Compound & Space group & Case & Theory & Substitution energy [eV] \\
\hline
cubic SnTe$_2$ & Pa-3, #205 & As$_\text{Te}$, substitution level 1/16 & DFT (PBEsol) & 0.00 \\